Simulation summary

CsRb(SH)(SeH) (space group #4) / the Wannier-Mott model (on r2SCAN's masses and permittivity) / Eb (Wannier-Mott) 0.468 eV / Wannier-Mott exciton radius 5.3 Å